Calculations on an O atom (bonded to 1 In and 2 Ga; 3.35 Å from the defect) at an O vacancy (charge 0; the missing O was bonded to 3 In and 1 Zn; nearest metals Zn at 1.7 Å, In at 1.8 Å, In at 2.6 Å, In at 3.1 Å and In at 3.3 Å) in InGaZnO4 quenched into the amorphous state at 3 K ps⁻¹ with DFT (r2SCAN) (remark: such values missed their lab check; a learned potential made the glass) yield a ¹⁷O NMR quadrupolar coupling parameter C_Q of 3.99 MHz and an electric field gradient asymmetry parameter of 0.80.